First-principles data

r²SCAN+rVV10 run on SiO2 (amorphous, F coverage 4.1 nm⁻²), etch step (*O)2SiF2 + COF2(g) → (*O)SiF3 + *OCOF (COF2 breaking the Si-O back bond), fourfold-coordinated Si, initially 1.56/1.58 Å from its F neighbors and 1.60/1.61 Å from its O neighbors, 1.61 Å bond dissociates, 1.45 nm² simulation cell (remark: one patch of a glass that a learned potential made; one site of one small amorphous model; the surface is metastable, as it has a lower form; charges from the smooth valence density) finished: total Bader charge of the atoms that came from the gas (at the transition state) = -0.27 e, total Bader charge of the atoms that came from the gas (with the products adsorbed) = -0.27 e